{"compound": "BaHfGe₂O₇", "space_group": "#5", "method": "r2SCAN shifted to the HSE06 gap", "photon energy hν at the 1 per micron onset of direct absorption [eV]": 5.80, "calculated absorption edge offset above Eg [eV]": 0.31, "photon energy hν at the 10 per micron onset of direct absorption [eV]": 6.66, "α_direct at λ = 589 nm [per μm]": 0.00, "ideal solar cell efficiency for a 0.5 μm thick absorber with direct absorption only [%]": 0.0}
{"compound": "C₁₁H₁₆BNO₄", "space_group": "#4", "method": "r2SCAN+rVV10 shifted to the HSE06 gap", "photon energy hν at the 1 per micron onset of direct absorption [eV]": 5.36, "calculated absorption edge offset above Eg [eV]": 0.20, "photon energy hν at the 10 per micron onset of direct absorption [eV]": 5.40, "α_direct at λ = 589 nm [per μm]": 0.00, "ideal solar cell efficiency for a 0.5 μm thick absorber with direct absorption only [%]": 0.0}
{"compound": "C₂₁H₁₆FN", "space_group": "#2", "method": "r2SCAN+rVV10 shifted to the HSE06 gap", "photon energy hν at the 1 per micron onset of direct absorption [eV]": 3.59, "calculated absorption edge offset above Eg [eV]": 0.07, "photon energy hν at the 10 per micron onset of direct absorption [eV]": 3.65, "α_direct at λ = 589 nm [per μm]": 0.00, "ideal solar cell efficiency for a 0.5 μm thick absorber with direct absorption only [%]": 0.9}
{"compound": "SrIn₂F₆", "space_group": "#15", "method": "r2SCAN shifted to the HSE06 gap", "photon energy hν at the 1 per micron onset of direct absorption [eV]": 4.04, "calculated absorption edge offset above Eg [eV]": 0.19, "photon energy hν at the 10 per micron onset of direct absorption [eV]": 4.51, "α_direct at λ = 589 nm [per μm]": 0.00, "ideal solar cell efficiency for a 0.5 μm thick absorber with direct absorption only [%]": 0.0}